Computed values

Mg impurity at the fcc Rh Σ9 (221)[1-10] symmetric tilt GB, sitting substitutionally on Rh positions, solute excess counted as 1.15 solute atoms per nm² by r²SCAN => nearest-neighbour Mg–Rh spacing (minimum) 2.69 angstrom, Bader charge of the Mg solute 1.62 e, GB expansion along the plane normal, referenced to the clean GB 0.01 angstrom